DFT results

[r2SCAN+rVV10 with HSE06 band edges] NbRh3(100) [Pm-3m]/Cu2ZnSnS4(100) [I-4] Schottky contact (remark: this method failed a lab check: a barrier's change between two metals on one substrate): n-SBH = 0.56 eV, p-SBH = 0.77 eV
[r2SCAN with hybrid band edges] amorphous Hf0.8Si0.2O2 on 4H-SiC (remark: a learned potential made the glass; this method failed a lab check: barrier for electrons): conduction-edge offset (Hf0.8Si0.2O2 relative to 4H-SiC) = 1.254 eV